As measured, Sc2Si2O7 (C2/m) has a refractive index of 1.756 (thortveitite, single crystal, at 589 nm, least principal value). We ran GGA-PBEsol on thortveitite (Sc2Si2O7) (space group C2/m) and found that its lowest optical phonon at the zone centre (negative if imaginary) is 136.4 cm⁻¹, its mean electronic relative permittivity is 3.597 and its long-wavelength refractive index (mean over directions) is 1.897.